Within SevenNet-0 (machine-learned potential), Cs$_{3}$FO$_{4}$ in I4/mmm, #139 is found to have a lowest zone-centre optic mode frequency (negative when imaginary) of -41.43 1/cm. Within MACE-MPA-0 (machine-learned potential), Ba$_{2}$CoLaO$_{6}$ in Fm$\bar{3}$m, #225 is found to have a lowest zone-centre optic mode frequency (negative when imaginary) of 59.35 1/cm. ScV2 in P6/mmm (+3% biaxial strain in the (0001) plane) was studied in GGA-PBEsol, where its lowest zone-centre optic mode frequency (negative when imaginary) equals 86.68 1/cm. MnNi$_{6}$Ta in P4/mmm, #123 was studied in PET-OMat-S (machine-learned potential), where its lowest zone-centre optic mode frequency (negative when imaginary) equals 128.4 1/cm. Within PET-OMat-S (machine-learned potential), Al2IrCrO8 in Cmmm is found to have a lowest zone-centre optic mode frequency (negative when imaginary) of 166.2 1/cm. Within MACE-MPA-0 (machine-learned potential), CuGeLa in P$\bar{6}$m2, #187 ((0001) in-plane biaxial strain of +1.5%, no out-of-plane cell relaxation) is found to have a lowest zone-centre optic mode frequency (negative when imaginary) of 86.88 1/cm. Co$_{2}$Ni$_{3}$Pt in R$\bar{3}$m, #166 was studied in EAM (force field), where its lowest zone-centre optic mode frequency (negative when imaginary) equals 78.87 1/cm. AgRhSnTi in F$\bar{4}$3m, #216 was studied in PET-MAD-S 1.6 (machine-learned potential), where its lowest zone-centre optic mode frequency (negative when imaginary) equals 92.81 1/cm. ordered NaMg$_{0.5}$Zn$_{0.5}$F$_{3}$ in R3, #146 was studied in SevenNet-0 (machine-learned potential), where its lowest zone-centre optic mode frequency (negative when imaginary) equals 79.10 1/cm. Within HSE, ordered Mg$_{0.5}$Zn$_{0.5}$In in R$\bar{3}$m, #166 is found to have a lowest zone-centre optic mode frequency (negative when imaginary) of 48.61 1/cm. Within SevenNet-l3i5 (machine-learned potential), In$_{3}$IrPdZr$_{3}$ in P$\bar{6}$, #174 is found to have a lowest zone-centre optic mode frequency (negative when imaginary) of 48.04 1/cm. Within PET-OMat-S (machine-learned potential), MgHg6Se5Te2 in R3m is found to have a lowest zone-centre optic mode frequency (negative when imaginary) of 14.25 1/cm. orthorhombic Se$_{2}$Si in Ibam, #72 (under biaxial strain of +1.5% in the (001) plane) was studied in rev-vdW-DF2, where its lowest zone-centre optic mode frequency (negative when imaginary) equals 48.43 1/cm. Within rigid-ion Morse (force field), SrCaSn2O6 in Pmn21 is found to have a lowest zone-centre optic mode frequency (negative when imaginary) of 96.43 1/cm. Al$_{4}$CuIr$_{2}$ in R$\bar{3}$m, #166 was studied in PET-OMAD-S (machine-learned potential), where its lowest zone-centre optic mode frequency (negative when imaginary) equals 64.54 1/cm. Within SevenNet-l3i5 (machine-learned potential), NiRh$_{8}$ in I4/mmm, #139 is found to have a lowest zone-centre optic mode frequency (negative when imaginary) of 110.1 1/cm.